{"formula": "α-NaVO2", "case": "biaxially strained by +3% in the (001) plane", "xc": "HSE", "remark": "not the ground state", "magnetic moment [μ_B/atom]": 0.50}